Simulation summary

compound & system & functional & remark & result \\
\hline
CH2NH adsorbed on Ru(10-15) & - & rev-vdW-DF2 & this method missed its lab check & adsorbate binding energy (negative = attractive) -2.35 eV; formation energy w.r.t. CH₄(g) + NH₃(g) + H₂(g) 0.05 eV \\
(111) ISF in zb-ZnSe₀.₅S₀.₅ (random alloy) & no solute enrichment or depletion & HSE06 on r2SCAN geometries & the same calculation in r2SCAN missed its lab check & stacking fault energy 9.0 mJ/m² \\